Task: estimate the AM05 result for Mg2ZrVN4 (P2/m) (remark: doubtful: it includes the strain energy of another functional's geometry).
Answer: formation energy from the elements -1.32 eV/atom

Task: estimate the rev-vdW-DF2 result for Ti4MnSe8 (R-3m).
Answer: calculated Eg 0.00 eV

Q: What does GGA-PBEsol give for BaBi2HfO6 (R3) (sheared by +0.75% between the [0001] and [1-100] axes) (remark: doubtful)?
A: The electron band mass is 0.85 mₑ.

Q: What does HSE06+D3(BJ) give for ordered HfS1.2Te0.8 (P3m1) (under biaxial strain of +2.25% in the (0001) plane)?
A: The calculated Eg (direct) is 0.815 eV.

Task: estimate the GGA-PBEsol result for AgNi2InSb (P3m1).
Answer: lowest Γ-point phonon frequency excluding acoustic modes (imaginary reported as negative) 88.88 1/cm

Task: estimate the GGA-PBEsol result for Co2NiCu3Sn2 (Pm).
Answer: minimum first-shell distance around Co 2.520 angstrom and first-shell Co bond distance (max.) 2.831 angstrom

Task: estimate the GGA-PBEsol result for monoclinic Ba2BiTaO6 (-1% uniaxial deformation along [100]) (remark: without LO-TO splitting).
Answer: ω_max(Γ) 763 1/cm

Q: What does r²SCAN give for Cu2HgSiSeTe3 (Cm) (under biaxial strain of +2% in the (100) plane)?
A: The first-shell Hg bond distance (max.) is 2.863 angstrom and the strain perpendicular to the (100) plane is -1.261 %.

Task: estimate the r²SCAN result for Mg2SiO4 (P-3m1) (-1.5% uniaxial strain along [1-100]).
Answer: energy at which optical absorption first reaches 10 per micrometre 6.899 eV, reflectivity R(λ = 589 nm) 5.969 %, refractive index at 589 nm 1.647, extinction coefficient κ (λ = 589 nm) 0.000, refractive index at 193 nm 1.887 and extinction coefficient κ (λ = 193 nm) 0.076
Experimentally, unstrained Mg2SiO4 (olivine) has a refractive index of 1.651 (at 589 nm, mean index).

Q: What does vdW-DF2 give for TiSn2Pt2Se10 (P3m1) (+2.4% strain along [1-100], no Poisson relaxation) (remark: doubtful: the cells may differ in a second way, such as a distortion that only some of them made, so their differences needn't come from the stated change)?
A: The total energy per atom referenced to zero strain is 2.898 meV atom⁻¹ and the uniaxial stress σ (positive in tension) is 1.918 GPa.

Q: What does GGA-PBEsol give for Hf5Ni3 (P4/mmm)?
A: The mean atomic volume is 17.0 Å^3/atom.

Task: estimate the TPSS result for Ga2Al5P4As3 (R3m) (remark: doubtful: it includes the strain energy of another functional's geometry).
Answer: formation energy from the elements -0.52 eV/atom

Task: estimate the HSE result for YCuSTe (R-3m).
Answer: calculated Eg 1.91 eV

Task: estimate the LDA result for CaRuFeGe2 (I-4m2).
Answer: formation energy from the elements -0.45 eV/atom

Task: estimate the PET-OMAD-S (machine-learned potential) result for Mg2TiO4 (magnesium orthotitanate) (Imma).
Answer: mean atomic volume 10.7 Å^3/atom

Q: What does r²SCAN give for CoAl2SO8 (Cmmm)?
A: The maximum site-projected spin moment is 0.765 Bohr magnetons.

Task: estimate the r²SCAN result for Sr6ZnAl (Pmmm).
Answer: mean atomic volume 42.6 Å^3/atom

Q: What does optPBE-vdW give for Bi4Se3 (C2/m)?
A: The formation energy from the elements is -0.27 eV/atom.

Q: What does PET-OMat-S (machine-learned potential) give for Ag2TiS3 (Cmc21)?
A: The formation energy from the elements is -0.65 eV/atom.

Task: estimate the G0W0+BSE result for a freestanding sheet of ordered MoSSe0.5Te0.5 (biaxially strained in plane by +2.4%).
Answer: lowest direct exciton binding energy 0.457 eV and optical gap (lowest bright exciton) 1.642 eV

Task: estimate the PET-MAD-S 1.6 (machine-learned potential) result for ordered Zn0.5Hg0.5S0.25Se0.75 (R3m).
Answer: arithmetic mean of the Voigt and Reuss shear moduli 19.71 GPa, E_VRH 52.82 GPa, C11 80.27 GPa, C12 38.29 GPa, C13 37.83 GPa and C33 110.0 GPa

Q: What does GGA-PBEsol give for Pt2GaS3 (Cm)?
A: The formation energy from the elements is -0.38 eV/atom.

Task: estimate the GGA-PBEsol result for Cu3AsTe4 (I-42m) (constrained to the Cu3SbTe4 lattice).
Answer: calculated Eg 0.00 eV

Task: estimate the GGA-PBEsol result for MnV2S2Se2 (C2/m) (spins up-up-down).
Answer: DOS within ~0.4 eV of EF 0.892 states/eV per atom, spin polarization near EF -6.17 %, maximum site-projected spin moment 2.511 Bohr magnetons and E − E(FM start) 54.93 meV per Mn atom